First-principles data

crystal	symmetry	theory	remark	mixing energy relative to ZrNb<sub>2</sub>CN<sub>2</sub> and HfNb<sub>2</sub>CN<sub>2</sub> in the Immm structure [meV/atom]
HfZrNb<sub>4</sub>C<sub>2</sub>N<sub>4</sub>	C2/m	r2SCAN+rVV10	doubtful: it includes the strain energy of another functional's geometry	-0.189